{"compound": "SrSn4Se2S3", "space_group": "Imm2", "method": "HISS+SOC", "remark": "doubtful: the cell and its end members may not have kept one structure", "energy relative to the composition-weighted average of SrSn4Se5 and SrSn4S5 in their Immm forms [meV/atom]": 4.619}